First-principles data

GeSn (10-11) surface [P63/mmc], H-terminated 10.9 Å slab by HSEsol → calculated direct band gap 1.091 eV
Al2Ga3Sb5 (100) surface [C2], 19.4 Å thin film by DFT-HSE06 → calculated direct band gap 1.118 eV; vs lab value: Al0.4Ga0.6Sb (alloy, F-43m): band gap 1.16 eV (300 K, cast ingot, p-type 8.6e17 to 2.8e18 cm-3, optical)
HgTe2Zn (110) surface [I-42d], 13.4 Å thin film by DFT-HSE06 → calculated direct band gap 1.590 eV
Cu2MgSe2 (11-20) surface [R-3m], 11.7 Å thin film by HSEsol → calculated direct band gap 1.542 eV
CoNiSi3Ta [R3m] by HSE12s (remark: doubtful: the gap is so narrow that the bands may be crossed or inverted) → calculated direct band gap 1.159 eV
BiO8SbSc2 (010) surface [Cmmm], 10.4 Å thin film by HISS → calculated direct band gap 3.067 eV
Ag2BrI [P63mc], sheet, 3 layers by PBE0@PBE → calculated direct band gap 2.722 eV
Cd2P2Ra [P-3m1] by N12-SX → calculated direct band gap 1.359 eV
Al5PSb4 (11-20) surface [R3m], 4.3 Å thin film by HISS → calculated direct band gap 2.564 eV
AuO [P21/c], (110) surface, 10.9 Å film by DFT-HSE06 → calculated direct band gap 0.878 eV
HfLaO6Sb (11-20) surface [P312], 8.1 Å thin film by HSEsol → calculated direct band gap 4.176 eV
SSe3Zn4 [Cm] by BEEF-vdW → calculated direct band gap 1.422 eV
MoSSe [R3m], isolated sheet, N = 4 layers by HISS → calculated direct band gap 2.041 eV, m_h* (harmonic average over directions) 0.812 m₀
CaHgI2 [R-3m] by DFT-PBEsol (remark: doubtful: it relaxed to a cell whose proportions differ from the given one's by over 8%) → calculated direct band gap 3.114 eV
HfO2 (hafnia) [C2/m], (100) slab, 10.3 Å thin film by DFT-HSE06 → calculated direct band gap 5.693 eV; vs lab value: bulk HfO2 (phase not stated): smallest direct gap 5.9 eV
SrYSe2F [P4/nmm] by DFT-HSE06 → calculated direct band gap 0.805 eV
AlN2Y (010) surface [Pna21], 3.5 Å thin film by DFT-r2SCAN → calculated direct band gap 1.994 eV
Se6Sn2Te [C2/m], isolated sheet, 1L by vdW-DF-C09 → calculated direct band gap 1.113 eV
Cd2S5Zn3 [C2] by DFT-HSE06 → calculated direct band gap 2.689 eV
MgCN2 (magnesium cyanamide) [Pnma] by DFT-HSE06 → calculated direct band gap 5.789 eV
Cs2F4O2Os [C2/m] by HSEsol+SOC → calculated direct band gap 3.183 eV
PbAt2 [R-3m] by DFT-HSE06 → calculated direct band gap 2.108 eV
S3SnSr2 [C2/c] by DFT-HSE06 → calculated direct band gap 2.414 eV
F6In2Zr [C2/m] by DFT-r2SCAN → calculated direct band gap 3.328 eV